DFT results

compound, system, functional, remark, ¹⁹⁷Au principal hyperfine coupling constant of smallest magnitude [MHz], principal component of the ¹⁹⁷Au HFC tensor with the middle absolute value [MHz], largest-magnitude principal value of the ¹⁹⁷Au hyperfine tensor [MHz], "¹⁹⁷Au isotropic hyperfine constant, core-polarization contribution [MHz]"
wurtzite GaN, "Au interstitial defect, charge 0, spin 1/2, about C1 symmetry, nucleus: Au with 2 N at 1.99 to 2.04 Å and 5 Ga at 2.29 to 2.69 Å, part of the defect, 2.29 Å from the atom with the most spin", hybrid DFT (HSE06), transition-metal guests' couplings missed their lab check, 9.65, 10.2, 12.3, -1.32